Calculated properties

r2SCAN+rVV10 predicts that the NiAl(110)/antifluorite-structured Na2O(111) interface (remark: this method failed its lab check) has a work of separation of 0.49 J m-2, a Wad (capped at 2γ_metal) of 0.49 J m-2 and an angle of contact of 139 degrees.
r2SCAN+rVV10 with HSE06 band edges gives a TaN(10-10) (P-62m) contact on monoclinic Sc2Si2O7(110) (remark: this method failed a lab check: a barrier's change between two metals on one substrate) an n-type Schottky barrier height of 1.58 eV and a p-type Schottky barrier height of 4.81 eV.
HSE06+SOC gives an AlSb/Cd0.6875Hg0.3125Se heterostructure grown on Cd0.6875Hg0.3125Se(110) a VBM of the first layer relative to the second layer of 0.883 eV, a calculated band gap of the first layer of 1.481 eV and a calculated band gap of the second layer of 0.811 eV.
r2SCAN with hybrid band edges predicts that Al0.5Ga0.5O1.09N0.27/4H-SiC (remark: a learned potential made the glass) has a valence band offset (barrier for holes) of 2.133 eV.
r2SCAN+rVV10 with HSE06 band edges predicts that I-42m Cu2CdGeTe4(001) on Fm-3m K2O(110) has a VBM of the film relative to the substrate of 0.94 eV and a CBM of the film relative to the substrate of -1.75 eV.
r2SCAN+rVV10 gives a vertical MoSe2/In2Se3-down heterostructure of monolayers an areal binding energy of 14.45 meV/Å^2, an interlayer distance of 3.512 Å and an interface dipole Δ of 0.019 eV.
r2SCAN with HSE06 band edges predicts that crystalline Hf3W in contact with HfO2, with 2 O/nm² at the interface (remark: a learned potential made the glass; doubtful) has a p-type Schottky barrier height of 4.366 eV.
r2SCAN gives Ga0.6Ti0.4O1.03N0.44/GaN (remark: a learned potential made the glass) a density of the dielectric of 4.525 g/cm³ and a relative permittivity of the insulating film at optical frequencies of 4.851.
r2SCAN gives crystalline Nb3Ti in contact with Al2O3, with 7 O/nm² at the interface (remark: a learned potential made the glass) a metal work function after separation from the dielectric of 4.428 eV and an unrelaxed work of separation of 1.724 J m-2.
r2SCAN+rVV10 gives an antifluorite Rh2P(111)/monoclinic LuTaO4(010) stack (remark: this method failed a lab check: work of separation) a work of separation of 0.81 J m-2.
r2SCAN+rVV10 with dielectric-dependent hybrid r2SCAN band edges predicts that tetragonal MgSiAs2(110) grown on tetragonal CuAlSe2(110) (remark: this method missed its lab check) has a VBM of the film relative to the substrate of 0.09 eV and a CBM of the film relative to the substrate of -0.49 eV.
r2SCAN+rVV10 with HSE06 band edges gives P63/m Ca5P3O12F(0001) on P-3m1 SrMg2N2(0001) a VBM of the film relative to the substrate of -4.04 eV and a CBM of the film relative to the substrate of 0.56 eV.
r2SCAN+rVV10 with HSE06 band edges gives a tetragonal Mo5Si3(101) contact on tetragonal Sr3SiO5(110) (remark: this method failed a lab check: a barrier's change between two metals on one substrate) an n-type Schottky barrier height of 2.43 eV and a p-type Schottky barrier height of 3.18 eV.
r2SCAN+rVV10 with HSE06 band edges predicts that a hexagonal TaB2(0001) contact on orthorhombic Si2N2O(110) (remark: this method failed a lab check: a barrier's change between two metals on one substrate) has an n-type Schottky barrier height of 3.17 eV and a p-type Schottky barrier height of 3.48 eV.
r2SCAN with HSE06 band edges predicts that crystalline Ru3Hf in contact with HfO2 (remark: a learned potential made the glass; doubtful) has a p-type Schottky barrier height of 3.755 eV.
a dielectric-dependent hybrid+SOC gives a Pb0.5Ba0.5HfO3/Ba0.5Pb0.5Sn0.75Ti0.25O3 heterostructure grown on Pb0.5Ba0.5HfO3(001) a VBM of the first layer relative to the second layer of 0.481 eV, a calculated band gap of the first layer of 4.485 eV and a calculated band gap of the second layer of 3.900 eV.
r2SCAN predicts that crystalline Ni3Tc in contact with Al2O3, with 7 O/nm² at the interface (remark: a learned potential made the glass; this method failed its lab check) has an effective workfunction Φ_eff of 5.967 eV.
r2SCAN predicts that hydrogen at an interfacial interstitial position in the NiGe(101)/Ge(111) contact (2D concentration of 0.9×10¹⁴ atoms per cm²) (remark: the Fermi level reaches a band edge; an idealized interface; this method failed its lab check) has a change in the conduction-band Schottky barrier with dopant segregation (doped − undoped) of 0.07 eV.
r2SCAN+rVV10 predicts that a trigonal Te(10-10)/rhombohedral AlF3(11-20) stack has a work of separation of 0.16 J m-2, a shortest distance across the interface of 3.14 Å and an interface dipole Δ of -0.29 eV.
r2SCAN gives Cr3Si on Si(001), with segregated Ba a specific interfacial energy of 1.55 J m-2.
r2SCAN+rVV10 predicts that a tetragonal TiAl3(112)/cubic AlAs(110) stack (remark: this method failed a lab check: work of separation) has a work of separation of 1.40 J m-2.
r2SCAN predicts that crystalline NbScN2 on amorphous Al2O3 with 2 O/nm² between them (remark: a learned potential made the glass; this method failed its lab check) has an effective workfunction Φ_eff of 4.611 eV.
r2SCAN+rVV10 gives Pm-3m YPd3(111) on I-4 Ti3Ge(101) a work of separation of 3.29 J m-2, a shortest distance across the interface of 2.38 Å and a CPD of 0.41 eV.
r2SCAN+rVV10 with HSE06 band edges predicts that zinc-blende AlSb(110) grown on cubic Si(110) has a VBM of the film relative to the substrate of -0.27 eV and a CBM of the film relative to the substrate of 0.17 eV.